First-principles data

[PBEsol+DMFT] TiBiS2 (space group P-6m2): largest lasting magnetic moment of any d shell in the paramagnetic regime = 0.398 μ_B, max. d-shell μ_inst = 1.554 μ_B, quasiparticle mass enhancement = 1.374
[PBEsol+DMFT] HfV2 (space group I4/mmm, no. 139): largest lasting magnetic moment of any d shell in the paramagnetic regime = 0.333 μ_B, max. d-shell μ_inst = 1.931 μ_B, quasiparticle mass enhancement = 1.311
[PBEsol+DMFT] LiNbFeSn (space group F-43m, no. 216): largest lasting magnetic moment of any d shell in the paramagnetic regime = 0.059 μ_B, max. d-shell μ_inst = 1.741 μ_B
[PBEsol+DMFT] CoPd3 (space group P4/mmm, no. 123), +2% (001) biaxial strain: largest lasting magnetic moment of any d shell in the paramagnetic regime = 1.896 μ_B, max. d-shell μ_inst = 2.024 μ_B
[PBEsol+DMFT] TiCrNiAl (space group F-43m): largest lasting magnetic moment of any d shell in the paramagnetic regime = 2.334 μ_B, max. d-shell μ_inst = 2.870 μ_B
[PBEsol+DMFT] V2Fe (space group P-3m1), at 2.5 GPa: largest lasting magnetic moment of any d shell in the paramagnetic regime = 0.188 μ_B, max. d-shell μ_inst = 1.864 μ_B, quasiparticle mass enhancement = 1.285
[PBEsol+DMFT] MnGaSi (space group I4/mmm, no. 139), -1% (001) biaxial strain: largest lasting magnetic moment of any d shell in the paramagnetic regime = 0.283 μ_B, max. d-shell μ_inst = 1.810 μ_B, quasiparticle mass enhancement = 1.293
[PBEsol+DMFT] MnS2 (space group P-3m1): largest lasting magnetic moment of any d shell in the paramagnetic regime = 3.174 μ_B, max. d-shell μ_inst = 3.409 μ_B
[PBEsol+DMFT] Co4Ni4AsP3 (space group I4mm, no. 107), at 5 GPa: largest lasting magnetic moment of any d shell in the paramagnetic regime = 0.052 μ_B, max. d-shell μ_inst = 1.355 μ_B, quasiparticle mass enhancement = 1.327
[PBEsol+DMFT] LaRuGe2 (space group R-3m, no. 166), at the lattice parameters of LaNiGe2: largest lasting magnetic moment of any d shell in the paramagnetic regime = 0.107 μ_B, max. d-shell μ_inst = 1.446 μ_B, quasiparticle mass enhancement = 1.085
[PBEsol+DMFT] Hf6NiGa2 (space group P-62m, no. 189): largest lasting magnetic moment of any d shell in the paramagnetic regime = 0.023 μ_B, max. d-shell μ_inst = 1.067 μ_B, quasiparticle mass enhancement = 1.013
[PBEsol+DMFT] Ca2Co3Zn (space group R-3m): largest lasting magnetic moment of any d shell in the paramagnetic regime = 0.807 μ_B, max. d-shell μ_inst = 1.526 μ_B, quasiparticle mass enhancement = 2.745
[PBEsol+DMFT] CoNi5 (space group P4/mmm), -1.6% uniaxial strain along [110]: largest lasting magnetic moment of any d shell in the paramagnetic regime = 1.148 μ_B, max. d-shell μ_inst = 1.719 μ_B, quasiparticle mass enhancement = 2.411
[PBEsol+DMFT] BaLaNb2O6 (space group P4/mmm): largest lasting magnetic moment of any d shell in the paramagnetic regime = 0.278 μ_B, max. d-shell μ_inst = 1.547 μ_B, quasiparticle mass enhancement = 1.254
[PBEsol+DMFT] La2CoNi5Cu4 (space group Cmmm, no. 65): largest lasting magnetic moment of any d shell in the paramagnetic regime = 1.033 μ_B, max. d-shell μ_inst = 1.635 μ_B, quasiparticle mass enhancement = 2.109
[PBEsol+DMFT] CaVZnF6 (space group P312), +3.6% biaxial strain in the (0001) plane: largest lasting magnetic moment of any d shell in the paramagnetic regime = 2.991 μ_B, max. d-shell μ_inst = 3.018 μ_B
[PBEsol+DMFT] Sr2Ru4Si3Ge (space group Amm2, no. 38), at 2.5 GPa: largest lasting magnetic moment of any d shell in the paramagnetic regime = 0.053 μ_B, max. d-shell μ_inst = 1.401 μ_B, quasiparticle mass enhancement = 1.093
[PBEsol+DMFT] Zr3NbCN3 (space group Amm2, no. 38): largest lasting magnetic moment of any d shell in the paramagnetic regime = 0.120 μ_B, max. d-shell μ_inst = 1.624 μ_B, quasiparticle mass enhancement = 1.053
[PBEsol+DMFT] palladium monogermanide (space group P2_13, no. 198): largest lasting magnetic moment of any d shell in the paramagnetic regime = 0.000 μ_B, max. d-shell μ_inst = 0.758 μ_B, quasiparticle mass enhancement = 1.016
[PBEsol+DMFT] CaMo2O4 (space group I4_1/amd, no. 141): largest lasting magnetic moment of any d shell in the paramagnetic regime = 1.553 μ_B, max. d-shell μ_inst = 2.117 μ_B
[PBEsol+DMFT] HfCrSi2C4 (space group P3m1, no. 156), at the lattice parameters of HfMoSi2C4: largest lasting magnetic moment of any d shell in the paramagnetic regime = 1.472 μ_B, max. d-shell μ_inst = 2.300 μ_B
[PBEsol+DMFT] barium cuprate (space group Cmmm, no. 65): largest lasting magnetic moment of any d shell in the paramagnetic regime = 0.099 μ_B, max. d-shell μ_inst = 0.673 μ_B, quasiparticle mass enhancement = 1.226
[PBEsol+DMFT] LaAuCo2 (space group R3m, no. 160): largest lasting magnetic moment of any d shell in the paramagnetic regime = 0.921 μ_B, max. d-shell μ_inst = 1.643 μ_B, quasiparticle mass enhancement = 2.537
[PBEsol+DMFT] Zr2Nb2VN5 (space group P3m1, no. 156), at the lattice parameters of Ta2Nb2VN5: largest lasting magnetic moment of any d shell in the paramagnetic regime = 0.089 μ_B, max. d-shell μ_inst = 1.678 μ_B, quasiparticle mass enhancement = 1.059